Computed values

Within HSE06, the (010) surface of Li2S [Pnma] (3.8 Å film) is found to have an average nearest-neighbour interatomic distance of 2.282 Å, a height difference between the highest and lowest nuclei in the film of 2.071 Å and a shortest nearest-neighbor distance of 2.281 Å.

Within HSE06, the (001) surface of WSi2O6 [C2/c] (4.8 Å film) is found to have an average nearest-neighbour interatomic distance of 1.688 Å, a height difference between the highest and lowest nuclei in the film of 4.213 Å and a shortest nearest-neighbor distance of 1.593 Å.

Within PBEsol, the Mn2Ga2Sn(0001) surface [P-3m1] (9.9 Å film) is found to have an average nearest-neighbour interatomic distance of 2.505 Å, a height difference between the highest and lowest nuclei in the film of 8.672 Å and a shortest nearest-neighbor distance of 2.465 Å.

The (110) surface of HfTa4C5 [I4/mmm] (8.9 Å film) was studied in r²SCAN, where its average nearest-neighbour interatomic distance equals 2.148 Å, its height difference between the highest and lowest nuclei in the film equals 6.872 Å and its shortest nearest-neighbor distance equals 2.036 Å.